Calculated properties

[HSE] cubic MgO [Fm-3m, No. 225], cobalt on the magnesium site (Co_Mg), charge state 0, 3 unpaired spins (remark: its small supercell probably lowers the symmetry): Co–O interatomic distance (6 closest O neighbours) = 2.12 angstrom, harmonic cobalt–oxygen stretch constant for the 6 closest oxygen atoms = 2.2 eV/Å²
[r²SCAN] sapphire (Al2O3), cobalt on the aluminum site (Co_Al), charge state -1, 3 unpaired electrons: Co–O interatomic distance (3 closest O neighbours) = 1.96 angstrom, harmonic cobalt–oxygen stretch constant for the 3 closest oxygen atoms = 7.8 eV/Å², Co–O distance (4th to 6th nearest O atoms) = 2.14 angstrom, bond-stretching force constant k between Co and its 4th through 6th closest O atoms = 2.3 eV/Å²